ZnCuLaMg in F-43m (at the lattice parameters of MgScCuZn) was studied in PBEsol, where its density of states within about 0.2 eV of the Fermi energy equals 0.334 states/eV per atom, its mean magnitude of the group velocity on the Fermi surface equals 5.052 10⁵ m/s, its Drude plasma energy ħω_p averaged over directions equals 3.819 eV and its bulk resistivity × MFP, directional mean equals 19.47 10⁻¹⁶ Ω m².

GeSi5 in Imm2 (at 4 GPa) was studied in r²SCAN, where its a-axis length equals 3.822 Å, its unit-cell edge length b equals 11.46 Å, its lattice parameter c equals 5.400 Å, its mass per unit volume equals 2.992 g/cm³, its mean nearest-neighbour distance equals 2.330 Å and its shortest Ge–X distance (X in the first shell) equals 2.360 Å.

Within HSE06, Al2Mo3 in P4/mbm (remark: doubtful: it includes the strain energy of another functional's geometry) is found to have an E_f of 0.03 eV atom⁻¹.

D022 InPd3 (+0.75% uniaxial deformation along [110]) was studied in r²SCAN (remark: without LO-TO splitting), where its highest phonon wavenumber at q = 0 (without LO–TO splitting) equals 198 cm^-1.

Within PET-OMAD-S (machine-learned potential), YCs2BiSeS3 in Pm is found to have a mean atomic volume of 29.6 Å³ per atom.

TaBa2RbO5 in Immm was studied in r2SCANh, where its theoretical lowest direct band-gap energy E_dir equals 4.597 eV.

Zn2SnBe2Te5 in Imm2 was studied in HISS, where its theoretical lowest direct band-gap energy E_dir equals 1.594 eV.

Within vdW-DF3-opt2, Mo2TaSi2C5 in P3m1 is found to have a mean atomic volume of 12.1 Å³ per atom.